First-principles data

r2SCAN+rVV10 predicts that Sn3Ta2NbSe3S3 in P63 has a V/N of 22.2 Å^3/atom.